Task: estimate the LAK on r2SCAN geometries result for a Zn atom (bonded to 4 O; 3.70 Å from the defect) at interstitial H (charge -1; as a hydroxyl; nearest metals Zn at 2.3 Å, Zn at 2.3 Å, Zn at 2.5 Å, In at 2.7 Å and In at 3.1 Å) in amorphous 4:2:3 indium-gallium-zinc oxide (remark: such values missed their lab check; a learned potential made the glass; it may ionize in a larger cell; metals trap two of the electrons, and in HSE06 such forms are almost never as stable as charge +1).
Answer: ⁶⁷Zn quadrupolar coupling constant C_Q -17.3 MHz